Simulation summary

When a N adatom on Zr(0001) is calculated with PBEsol, the d_min(adatom–Zr) at the saddle point of the lowest-energy hopping path is 2.06 Å, the adatom z coordinate at the saddle point of the easiest hop, with the clean surface's topmost atom at z = 0 is 0.79 Å and the abs(ms) of the adatom from Hirshfeld partitioning, saddle point of the lowest-barrier hop is 0.00 Bohr magnetons.